DFT results

## W (110), bare, HfCl4 adsorbed on a full inhibitor layer of phenylphosphonic acid (bound by PhPO3H2 → PC6H6O3* + ½ H2; 2.0 per nm²), less one molecule per cell,, 1.48 nm² supercell
optB88-vdW//r2SCAN+rVV10 results
remark: not checked against measurements
molecular adsorption energy (negative if bound): -2.76 eV

## amorphous SiO2 with 4.1 OH/nm², reaction O-[C10H23Si]* + HfCp(NMe2)3 → O-Hf(C5H5)(NMe2)2* + [C10H23Si]NMe2 (HfCp(NMe2)3 = (cyclopentadienyl)tris(dimethylamido)hafnium) at a full inhibitor layer of (dimethylamino)dimethyl(octyl)silane (bound by SiMe2(nOct)(NMe2) + H* → SiC10H23* + C2H7N; 2.8 per nm²), 1.45 nm² supercell
r2SCAN+rVV10 results
remark: not checked against measurements; a higher saddle may lie on the way; an unconfirmed saddle; one patch of a glass that a learned potential made; the slab has a lower form
transition-state energy (relative to the separated reactants): 2.45 eV
activation barrier (from the adsorbed state): 3.52 eV

## TiN(100) (clean surface), reaction MoO2(acac)2 → C10H13MoO6* + H* (by C-H scission, with the H going to the surface's N; MoO2(acac)2 = bis(acetylacetonato)dioxomolybdenum), 1.78 nm² supercell
RPBE//r2SCAN+rVV10 results
remark: r2SCAN+rVV10 missed its lab check on barriers; crowded by its periodic images; the adsorbed molecule has a nearly broken bond
activation barrier (from the adsorbed state): 1.48 eV

## Cl/Si(100)-(2×1) at one Cl per dimer atom, reaction RuCp2 → Ru(C5H5)* + C5H5* (opening one of the surface's Si-Si bonds; RuCp2 = bis(cyclopentadienyl)ruthenium), 1.18 nm² supercell
optB88-vdW//r2SCAN+rVV10 results
remark: r2SCAN+rVV10 missed its lab check on barriers
activation barrier (from the adsorbed state): 3.48 eV
transition-state energy (relative to the separated reactants): 2.79 eV

## amino-functionalized HfO2(001) (monoclinic phase, μ-NH2 coverage 3.8/nm², μ-OH coverage 3.8/nm²), reaction O-H* + MoO2Cl2 → O-MoO2Cl* + HCl, 10 Pa gas pressure, 1.06 nm² cell
transition-state theory on optB88-vdW//r2SCAN+rVV10 results
remark: r2SCAN+rVV10 missed its lab check on sticking probabilities; a lower path may exist; the products lie above the transition state; the saddle may be that of another motion; the slab has a lower form; with estimated vibrations
log10 of the rate constant of the reaction from the adsorbed state in s⁻¹ (250 °C): 3.6

## Cu (111), bare, bis(ethylcyclopentadienyl)ruthenium adsorbed on a full inhibitor layer of isopropanol (bound by iPrOH → C3H7O* + ½ H2; 3.4 per nm²), less one molecule per cell,, 1.48 nm² supercell
rev-vdW-DF2//r2SCAN+rVV10 results
remark: not checked against measurements
molecular adsorption energy (negative if bound): -0.83 eV

## amorphous Si3N4 with 4.3×10¹⁴ cm⁻² NH2 and 4.3×10¹⁴ cm⁻² NH, HfCl4 adsorbed on a full inhibitor layer of (3-aminopropyl)triethoxysilane (bound by APTES → SiC9H22NO3* + H*; 1.7 per nm²), 10 Pa gas pressure, 1.16 nm² cell
transition-state theory on ωB97M-V//r2SCAN+rVV10 results
remark: not checked against measurements; one patch of a glass that a learned potential made; the reference layer relaxed to a lower form; the slab has a lower form; with estimated vibrations
log10 of the equilibrium fractional coverage by the intact molecule, ignoring reactions (250 °C): 0.0

## Ru (0001), bare, reaction [C4H9Si]H* + Ru(EtCp)2 → [C4H9Si]Ru(EtCp)* + EtCpH (Ru(EtCp)2 = bis(ethylcyclopentadienyl)ruthenium) at a full inhibitor layer of butylsilane (bound by SiH3(nBu) → SiC4H10* + H2; 6.3 per nm²), less one molecule per cell,, 10 Pa gas pressure, 1.57 nm² cell
transition-state theory on r2SCAN+rVV10 results
remark: not checked against measurements; from a constrained structure, not a true saddle; the final products' energy is unknown; the reference layer relaxed to a lower form; with estimated vibrations
log10 of the net rate per site in s⁻¹, ignoring competing reactions (150 °C): -95.1
log10 of the net rate per site in s⁻¹, ignoring competing reactions (250 °C): -77.3
log10 of the net rate per site in s⁻¹, ignoring competing reactions (350 °C): -65.1

## H/Ge(100)-(2×1) at one H per dimer atom, tricarbonyl(trimethylenemethane)ruthenium adsorbed, 1.28 nm² supercell
r2SCAN+rVV10 results
shortest distance from the molecule's Ru to the surface's H: 3.31 Å

## hydroxyl-covered wurtzite ZnO(0001) (bridging OH coverage 5.6 nm⁻²), reaction Hf(NMe2)4 → Hf(NMe2)3* + NMe2* (Hf(NMe2)4 = tetrakis(dimethylamido)hafnium) at a full inhibitor layer of aniline (bound by aniline + OH* → C6H6N* + H2O; 4.9 per nm²), less one molecule per cell,, 1.44 nm² supercell
rev-vdW-DF2//r2SCAN+rVV10 results
remark: not checked against measurements; from a constrained structure, not a true saddle; the polar slab has an unscreened field
transition-state energy (relative to the separated reactants): 3.63 eV
activation barrier (from the adsorbed state): 4.24 eV
shift of the transition-state energy by the inhibitor (inhibited less uninhibited surface, each at its best site): 6.13 eV

## amorphous TiO2 surface of 4.1 OH/nm² carrying the O-MoO2Br* product of the MoO2Br2 step O-H* + MoO2Br2 → O-MoO2Br* + HBr, reaction MoO2Br* + H2 → MoHO2* + HBr, 1.46 nm² supercell
r2SCAN+rVV10 results
remark: not checked against measurements; one patch of a glass that a learned potential made; the precursor's own reaction is doubtful
activation barrier (from the adsorbed state): 1.19 eV
transition-state energy (relative to the separated reactants): 1.10 eV
reaction energy (from the separated reactants to the adsorbed products): 0.81 eV
reaction energy (from the separated reactants to the separated products): 1.26 eV
desorption energy of the gaseous product: 0.45 eV

## amorphous Al2O3 with 7.2 OH/nm², reaction [C6H6N]* + GaCl3 → Cl* + [C6H6N]GaCl2 at a full inhibitor layer of aniline (bound by aniline + OH* → C6H6N* + H2O; 4.5 per nm²), less one molecule per cell,, 1.11 nm² supercell
rev-vdW-DF2//r2SCAN+rVV10 results
remark: not checked against measurements; one patch of a glass that a learned potential made; the slab has a lower form
reaction energy (from the separated reactants to the separated products): 0.23 eV

## amorphous MoO3 with 4.1 × 10¹⁴ OH/cm² (model of Mo native oxide), reaction O-H* + MoCl5 → O-MoCl4* + HCl at a full inhibitor layer of acetic acid (bound by AcOH + OH* → C2H3O2* + H2O; 4.1 per nm²), less one molecule per cell,, 10 Pa gas pressure, 1.46 nm² cell
transition-state theory on HSE06-D3(BJ)//r2SCAN+rVV10 results
remark: not checked against measurements; a structure isn't fully relaxed; from a constrained structure, not a true saddle; one patch of a glass that a learned potential made; the products lie above the transition state; the reference layer relaxed to a lower form; with estimated vibrations
log10 of the net rate per site in s⁻¹, ignoring competing reactions (250 °C): 3.6
log10 of the net rate per site in s⁻¹, ignoring competing reactions (400 °C): 2.9
log10 of the net rate per site in s⁻¹, ignoring competing reactions (550 °C): 2.3

## bare Co(0001) surface relative to amorphous SiO2 with 4.1 OH nm⁻², initial uptake of dichlorobis(cyclopentadienyl)hafnium with no inhibitor, precursor supplied at 10 Pa
transition-state theory on optB88-vdW//r2SCAN+rVV10 (no better than guessing on published processes) results
remark: r2SCAN+rVV10 missed its lab check on sticking probabilities; first steps on ideal surfaces, not a film's selectivity; one patch of a glass that a learned potential made; the limits are for a further step that takes 1 s or no time; the reference surface relaxed to a lower form; the slab has a lower form; this approach missed its lab check on selectivity; uptake on Co(0001) may be too high; uptake on SiO2 may be too low
lower limit of log10 of the uptake rate on Co(0001) over that on SiO2 (150 °C): 0.0
upper limit of log10 of the uptake rate on Co(0001) over that on SiO2 (150 °C): 1.1